DFT results

Task: estimate the DFT-PBEsol result for Al0.67Sc0.33N, layered hexagonal, buckling suppressed by constraint, B dopant on 16.7% of cation sites (clamped to the wurtzite phase's (0001) plane at -2% biaxial strain, one quasi-random Al24Sc16B8N48 cell) (remark: the same calculation in HSE06 missed its lab check).
Answer: computed band-gap energy (counting any defect levels) 1.8 eV

Q: What does RPBE//rev-vdW-DF2 give for the dissociation of adsorbed CH3CHO into adsorbed CH2CHO and H on Mo(110) (remark: not checked against measurements)?
A: The ΔE of reaction with adsorbates at infinite separation is -0.34 eV.

Q: What does scalar-relativistic r2SCAN give for the neon–arsenic neutral-atom pair in isolation (lowest electronic state found, classical scattering by the repulsive part of the potential, Ne striking As at rest, by laboratory energy) (remark: not checked against measurements)?
A: The elastic stopping cross section at 127 eV is 116 eV Å², the elastic stopping cross section at 381 eV is 210 eV Å², the elastic stopping cross section at 1269 eV is 334 eV Å² and the elastic stopping cross section at 3808 eV is 454 eV Å².

Q: What does harmonic transition-state theory on r2SCAN+rVV10//rev-vdW-DF2 give for the formation of Al(CH3CH(CH2)CH3)2Cl* and RhCl2* from Al(CH3CH(CH2)CH3)2* and RhCl3* on the Al/Rh termination of RhAl(110) (remark: the same calculation in rev-vdW-DF2 missed its lab check on barriers)?
A: The log10(k_f/s⁻¹) at 200 °C, per site at unit coverages is 3.0, the log10(k_f/s⁻¹) at 300 °C, per site at unit coverages is 4.8 and the log10(k_f/s⁻¹) at 400 °C, per site at unit coverages is 6.0.

Task: estimate the DFT-HSE06 result for Mg on Hf's site next to a vacancy of O in monoclinic HfO2 (P21/c) (charge -1, spin 1/2, on the O site with 3 Hf at a mean 2.08 Å, about C1 symmetry, nucleus: O with 2 Hf at 1.99 to 2.01 Å and 1 Mg at 2.11 Å, 3.63 Å from the atom with the most spin).
Answer: p-projected spin magnetization within the atom's PAW sphere 0.010 electrons

Task: estimate the r2SCAN+rVV10 result for the reaction [C5H13O2Si]* + Ru(chd)(CO)3 → [C5H13O2Si]Ru(chd)(CO)2* + CO (Ru(chd)(CO)3 = tricarbonyl(1,3-cyclohexadiene)ruthenium) at a full inhibitor layer of trimethoxy(propyl)silane (bound by Si(nPr)(OMe)3 + H* → SiC5H13O2* + CH4O; 2.8 per nm²), less one molecule per cell, on a-SiO2 slab with 4.1 surface OH per nm² (1.45 nm² cell) (remark: an unconfirmed saddle; one patch of a glass that a learned potential made; the slab has a lower form).
Answer: partial charge of the reacting O atom at the transition state from Bader analysis -1.42 e, partial charge of the reacting Ru atom at the transition state from Bader analysis 0.80 e and partial charge of the reacting C atom at the transition state from Bader analysis 1.16 e

Q: What does ωB97X-D3(BJ) give for the transition state of the gas-phase protolysis RuCp2 + HI → RuCpI + CpH (singlet path)?
A: The length of the developing hydrogen–carbon bond is 1.14 Å and the MBO(H···C) for the bond being formed is 0.77.

Q: What does rev-vdW-DF2 give for (CH3)3CN* on W(110) (1.78 nm² cell) (remark: not checked against measurements; the surface itself rearranges; a forced packing, past saturation)?
A: The E_f/adsorbate (mean) at 4.5 per nm², gas references CH4, NH3 and H2 is 1.75 eV and the E_f/adsorbate (mean) at 5.1 per nm², gas references CH4, NH3 and H2 is 2.39 eV.

Q: What does DFT-HSE06 give for wurtzite AlN with Zn on 12.5% of the cation sites and Sn on 12.5% of the cation sites (stress-free, one quasi-random Al36Zn6Sn6N48 cell, single domain) (remark: the same calculation in r2SCAN+rVV10 missed its lab check)?
A: The piezoelectric strain coefficient d33 is 5.7 pm/V, the piezoelectric strain coefficient d31 is -2.5 pm/V, the piezoelectric strain coefficient d15 is -3.6 pm/V and the effective thin-film piezoelectric constant d33,f, clamped in plane, along c is 4.22 pm/V.

Task: estimate the PBEsol + a wind-force scattering model result for the migration of a substitutional Zn impurity atom into a neighboring V_Nb in Nb (Im-3m, No. 229) (2.86 Å jump with fractional vector 0.5, 0.5, 0.5) (remark: the same calculation in r2SCAN missed its lab check; its sign is often wrong in transition metals).
Answer: electron-wind coefficient K = Z*_wind ρ for current along the jump (negative for a push along the electron flow) 47 uOhm cm

Task: estimate the DFT-HSE06 result for a vacancy of N in Si2N2O (Cmc21) (in its lowest form at each charge) (remark: not checked against measurements).
Answer: relaxation volume in charge state -1 with the Fermi level at the valence band maximum -0.7 Å³, Ω_rel for q = -1 with E_F at the conduction-band minimum -9.9 Å³, dE_f/dε_∥ ((001) biaxial strain, tension positive, charge state -1, E_F = E_VBM) -140 meV/% and strain derivative of the defect formation energy under uniaxial tension along [100], charge state -1, Fermi level at the VBM -32 meV/%

Task: estimate the ωB97M-V//ωB97X-D3(BJ) result for the gas-phase reaction between ScCl3 and SiH2 yielding the insertion product Sc(SiH2Cl)Cl2 (remark: this method missed its lab check on transition metals' reaction enthalpies; the bond is only partly broken in the product).
Answer: heat of reaction ΔH at 298 K -159.2 kJ/mol, Gibbs free energy change for the reaction at 100 °C and 1 bar -103.6 kJ/mol, Gibbs free energy change for the reaction at 200 °C and 1 bar -88.3 kJ/mol, Gibbs free energy change for the reaction at 300 °C and 1 bar -73.2 kJ/mol and Gibbs free energy change for the reaction at 400 °C and 1 bar -58.1 kJ/mol

Task: estimate the r2SCAN+rVV10//rev-vdW-DF2 result for the reaction Ru(CH3C(CH)CHC(CH2)CH3)(EtCp)* → Ru(EtCp)* + CH3C(CH)CHC(CH2)CH3* on Ru(0001) (remark: the same calculation in rev-vdW-DF2 missed its lab check; the barrier may be far too high, as the path may not begin at the reactant's lowest pose).
Answer: barrier height from the adsorbed reactant to the transition state 0.34 eV

Q: What does HISS give for H_O in a-InGaO (In:Ga = 1:1) (mean over sites) (remark: a learned potential made the glass; not checked against measurements; in r2SCAN it would probably ionise first at some sites)?
A: The minimum barrier for a single hop converting M–H to hydroxyl, q = +1 is 1.39 eV and the easiest single-hop barrier for hydrogen migration among the metal cations, charge state +1 is 1.71 eV.

Task: estimate the DFT-r2SCAN result for a freestanding 1.16-nm-thick (100)-oriented thin film of Ir (Fm-3m, No. 225) (6 atomic layers, with 6.7 Cl atoms/nm² adsorbed in an ordered layer on the top face).
Answer: adsorbate height h_Cl measured from the film's topmost atom 1.94 Å and shortest Cl–Ir adsorbate–substrate distance 2.40 Å

Task: estimate the scalar-relativistic r2SCAN result for the bromine–cadmium neutral-atom pair in isolation (lowest electronic state found, head-on collision, by centre-of-mass energy) (remark: not checked against measurements).
Answer: r_min(E = 1 eV) 1.947 Å, r_min(E = 3 eV) 1.846 Å, r_min(E = 10 eV) 1.653 Å, r_min(E = 30 eV) 1.419 Å, r_min(E = 100 eV) 1.141 Å and r_min(E = 300 eV) 0.907 Å